Task: estimate the r²SCAN result for Nb on Hf's site next to Sn on Hf's site in monoclinic HfO2 (space group P21/c) (charge +1).
Answer: Bader charge of one O atom 1.1 Å from the defect center -1.25 e, Bader charge of one O atom 1.5 Å from the defect center -1.28 e, Bader charge of one O atom 2.5 Å from the defect center -1.22 e, Bader charge of one O atom 2.6 Å from the defect center -1.33 e, 2-atom average of the O net atomic charge (Bader) at 2.8 Å from the defect center -1.33 e and Bader charge of one O atom 3.0 Å from the defect center -1.24 e

Task: estimate the r²SCAN result for the La_Al–Si_Al pair in corundum (Al2O3) (charge +1, atom: O with 1 Si at 1.84 Å, 2 Al at 1.85 to 1.92 Å and 1 La at 2.52 Å, 1.8 Å from the defect).
Answer: net Bader charge on O in the ground state -1.62 e and Δq_Bader(O) relative to the pristine bulk 0.05 e

Q: What does r²SCAN give for the Ca_Ga–Ge_Ga pair in monoclinic Ga2O3 (defect charge 0, Ga sites with CN = 6 (host Ga–O 1.94–2.07 Å) and CN = 4 (host Ga–O 1.84–1.87 Å))?
A: The Bader charge of one O atom 4.9 Å from the defect center is -1.30 e.

Task: estimate the r2SCAN on r2SCAN+rVV10 geometries result for a surface O atom (bonded to H and Si, and to Ru of the adsorbate; level with the adsorbate-free surface's top heavy atom) beside the adsorbed product of the step O-Ru(C5H5)* + HCOOH → O-Ru(O2CH)* + CpH (earlier: RuCp2 binds at O-H and loses Cp as CpH) on α-cristobalite SiO2(101) with 4.9 Q³ silanols/nm² (surface concentration Γ = 0.61 nm⁻²) (remark: the product may have lower forms).
Answer: O Bader charge (ground state) -1.41 e and Bader atomic charge q(O) in the core-hole final state, hole charge counted -0.85 e

Q: What does r2SCAN on r2SCAN+rVV10 geometries give for an O atom (bonded to H and P; donating an H bond to O; one of 2 alike) of intact adsorbed BuPO3H2 on hydroxylated m-ZrO2(-111) at a bridging OH coverage of 4.5 nm⁻² (surface concentration Γ = 0.75 nm⁻²) (remark: at best metastable, as a reacted form is lower)?
A: The O Bader charge (ground state) is -1.49 e, the Bader atomic charge q(O) in the core-hole final state, hole charge counted is -0.85 e and the change in adsorbate Bader electron population from the ground state to the core-hole state (overestimates electron transfer) is 0.16.

Task: estimate the r²SCAN result for Ca on Y's site next to Ge on Y's site in cubic Y2O3 (space group Ia-3) (charge 0, on the Y site with 6 O at 2.25 to 2.33 Å).
Answer: Bader charge of one O atom 1.0 Å from the defect center -1.38 e, Bader charge of one O atom 2.6 Å from the defect center -1.41 e, 2-atom average of the O net atomic charge (Bader) at 2.7 Å from the defect center -1.44 e, Bader charge of one O atom 2.9 Å from the defect center -1.46 e, Bader charge of one O atom 3.0 Å from the defect center -1.47 e and Bader charge of one O atom 3.3 Å from the defect center -1.43 e

Q: What does r2SCAN (VASP) give for O_Ge at the (111) intrinsic stacking fault in Ge (space group Fd-3m) (charge state 0)?
A: The net atomic charge of O from Bader analysis, site nearest the fault plane is -1.2 e, the distance from O on the site closest to the fault plane to its nearest Ge neighbor is 1.859 angstrom, the O off-site displacement (site nearest the fault plane) is 0.91 angstrom, the QTAIM charge of O at a site remote from the fault is -1.2 e, the smallest oxygen–germanium separation well away from the fault is 1.855 angstrom and the off-site shift Δr(O) at a site remote from the fault is 0.96 angstrom.

Q: What does r2SCAN on r2SCAN+rVV10 geometries give for an O atom (bonded to O, and to N of the surface) of intact adsorbed O3 on clean GaN(10-10) slab (surface concentration Γ = 1.01 nm⁻²) (remark: at best metastable, as a reacted form is lower; less sure, as electrons probably drifted into a level that the hole pulls down)?
A: The Bader atomic charge q(O) in the core-hole final state, hole charge counted is -0.17 e and the change in adsorbate Bader electron population from the ground state to the core-hole state (overestimates electron transfer) is 0.54.

Task: estimate the r2SCAN on r2SCAN+rVV10 geometries result for an O atom (bonded to Mo) of intact adsorbed MoO2Cl2 on bare bixbyite In2O3(111) (coverage 0.56 per nm²) (remark: at best metastable, as a reacted form is lower).
Answer: O Bader charge (ground state) -0.72 e

Q: What does r²SCAN give for the F_O–Zr_La pair in hexagonal La2O3 (space group P-3m1) (charge state +2, at the O site with 6 La neighbors at 2.73 Å)?
A: The Bader charge of one O atom 4.3 Å from the defect center is -1.36 e and the Bader charge of one La atom 4.9 Å from the defect center is 2.09 e.

Q: What does r2SCAN on r2SCAN+rVV10 geometries give for a surface O atom (bonded to H, and to Mo of the adsorbate; donating an H bond to O; 2.3 Å above the adsorbate-free surface's top heavy atom) beside reacted MoO2Cl2 (split into ClHMoO3 (with OH from the slab, with no bond to the surface) and Cl (on Zn)) on hydroxylated ZnO(10-10) surface of wurtzite with 3.0 terminal OH, 3.0 bridging OH and 3.0 H2O molecules per nm² (surface concentration Γ = 0.75 nm⁻²) (remark: other products may be lower; less sure, as electrons probably drifted into a level that the hole pulls down)?
A: The Bader atomic charge q(O) in the core-hole final state, hole charge counted is -0.74 e.

Q: What does r2SCAN on r2SCAN+rVV10 geometries give for an O atom (bonded to C; O-C 1.19 Å; one of 2 alike) of intact adsorbed dicobalt hexacarbonyl tert-butylacetylene on clean NiSi(010) surface (indexed in Pnma with b as the shortest axis) (surface concentration Γ = 0.44 nm⁻²) (remark: the thin slab distorts; the surface is metastable, as it has a lower form; partly dissociated, with a bond stretched by over 18%; a bond of the surface opens)?
A: The O Bader charge (ground state) is -1.13 e, the Bader atomic charge q(O) in the core-hole final state, hole charge counted is -0.74 e, the change in adsorbate Bader electron population from the ground state to the core-hole state (overestimates electron transfer) is 0.85 and the initial-state O 1s CLS range over like atoms (max − min) is 0.39 eV.